Simulation summary

Rh3IrGa4 in P4/mmm by DFT (r2SCAN) -> modulus of rigidity (G) 66.2 GPa, Young's modulus 180 GPa, Poisson ratio 0.36, volumetric mass density 11.9 g/cm^3, bulk modulus 219 GPa, universal anisotropy 0.31
HfAu2Zn in P4/mmm by DFT (r2SCAN) -> DOS at EF with SOC 0.43 per eV per atom
FrZnCmTe3 in Cmcm by r2SCAN+rVV10 -> energy above the convex hull 0.0 meV atom⁻¹, volumetric mass density 6.82 g/cm^3, total moment μ_tot 0.00 μB per formula unit, ΔEf with SOC -1.214 eV atom⁻¹
PtRhSn2 in Pmc2_1 by DFT (r2SCAN) -> bulk elastic modulus 118 GPa